Calculated properties

Within DFT (PBEsol), the (010) facet of InGeTe3 (space group #11) (4.2 Å thin film) is found to have a work function φ of 5.3 eV.

Within rev-vdW-DF2, the (010) facet of Pt2Cu13 (space group #2) (10.7 Å thin film) (remark: doubtful: it includes the strain energy of another functional's geometry) is found to have a γ_surf of 2.0 J/m^2.

A neutral Rh vacancy (next to 8 Rh and 4 Sn) in WRh6Sn (space group P4/mmm) (32-atom cell) was studied in rev-vdW-DF2, where its electronic density of states near the Fermi level (within about 0.4 eV) equals 0.705 states/eV per atom.

The (10-10) facet of Y3Rh2NiIn3 (space group #189) (12.8 Å thin film) was studied in r2SCAN meta-GGA, where its work function φ equals 3.4 eV.